Computed values

At the HSE06 at r²SCAN's lattice level, Al on La's site next to a vacancy of O in hexagonal La2O3 [P-3m1] (charge +1, at a 6-fold site of O, C1 but nearly Cs symmetry) shows a mean Al–O distance (defect Al to 4 O neighbours) of 1.802 angstrom.